- GaGeO3 [P-31m]: PET-OMat-S (machine-learned potential) cell volume per atom 13.1 Å³ per atom
- RbBe3ZnPAs2 [Pmm2]: DFT (PBEsol) cell volume per atom 18.0 Å³ per atom
- Au4Te2SeS [Cm]: PET-MAD-S 1.6 (machine-learned potential) cell volume per atom 26.0 Å³ per atom
- TaRuBi [F-43m]: DFT (r2SCAN) (remark: without LO-TO splitting) highest Γ-point phonon frequency 211 1/cm
- Hf2TiSiO8 [I-4m2]: hybrid DFT (HSE06) calculated electronic band gap 5.47 eV
- intermetallic Y2ZnAl [Imm2]: hybrid DFT (HSE06) calculated electronic band gap 0.00 eV
- MgMn3Se2Te2 [P3m1], under 8 GPa pressure: mTASK net magnetic moment μ 1.74 Bohr magnetons per atom
- W3Se2Te4 [P3m1]: DFT (r2SCAN) (remark: doubtful: it includes the strain energy of another functional's geometry) formation energy from the elements -0.22 eV atom⁻¹
- CaAgGeSi2 [I4mm]: HSE03 calculated electronic band gap 0.00 eV
- gadolinium aluminum oxide (Gd3AlO) [P-4m2]: DFT (PBEsol) unit cell dimension a 4.726 Å, cell length c 4.728 Å, D_calc 8.094 g/cm³, average nearest-neighbor distance 2.558 Å
- NaCd2GaSe3S [Cm]: r²SCAN+rVV10 cell volume per atom 26.4 Å³ per atom
- intermetallic Y3Mg2Al [P4/mmm], same cell size and shape as Y3Ag2Al: hybrid DFT (HSE06) density of states N(E) averaged over approximately E_F ± 0.2 eV 0.704 states/eV per atom
- magnesium gallium selenide [P-42m]: DFT (PBEsol) bulk modulus 41 GPa
- Al2In2AsSb3 [C2]: DFT (PBEsol) calculated electronic band gap 0.42 eV
- GeBi2Te4 [R3m]: DFT-LDA (remark: doubtful: the gap is so narrow that the bands may be inverted) hole eff. mass (directional harmonic avg.) 0.213 m_0
- vanadium bismuth telluride (VBiTe) [Pmn21]: SevenNet-0 (machine-learned potential) (remark: not the ground state) min. optical phonon freq. at Γ (imag. as negative) 44.94 1/cm
- intermetallic CaTi2Ir2 [I4/mmm], under 5 GPa pressure: DFT (r2SCAN) ΔV/V_0 -3.354 %
- K3RbSeTe [R3m]: DFT (r2SCAN) cell volume per atom 43.1 Å³ per atom
- Ti2Ge5C7 [R3m], -2.4% isotropic strain within the (0001) plane: r²SCAN+D3(BJ)-ATM cell volume per atom 11.8 Å³ per atom
- Ni2S [Cmcm], on the lattice of Ni2Se: hybrid DFT (HSE06) calculated electronic band gap 0.00 eV
- CaOCl [C2/m]: r²SCAN+D3(BJ) (remark: doubtful) average electron effective mass 1.28 m_0
- yttrium nickel arsenide (YNiAs) [P-6m2]: DFT (PBEsol) formation energy from the elements -1.11 eV atom⁻¹
- niobium tin sulfide (NbSnS4) [C2/m]: vdW-DF density of states N(E) averaged over approximately E_F ± 0.4 eV 0.362 states/eV per atom
- zirconium silver tin carbide (Zr4AgSnC2) [P-6m2]: r²SCAN+D3(BJ)+SOC cell volume per atom 17.5 Å³ per atom